ωB97M-V//ωB97X-D3(BJ) gives the product complex of the gas-phase reaction Hf(CH3O)3Cp + HOSiH2OSiH2OH → Hf(OSiH2OSiH2OH)(CH3O)3 + CpH (singlet; path: direct proton transfer from the second OH; second reactant: a molecular model of a pair of neighbouring silanols; surface modeled: silica) (remark: not checked against measurements) a H − H(separated reactants) at 298 K of -84.2 kJ/mol.

CCSD(T) with measured sublimation enthalpies and rev-vdW-DF2's formation energy of the solid predicts that the reaction 3 Ir(CH2CHCH2)(CO)3(g) + 5/3 Si3H8(g) → Ir3Si5(s) + 3 CH3CHCH2(g) + 9 CO(g) + 31/6 H2(g) has a reaction enthalpy at 298 K of -4.40 eV.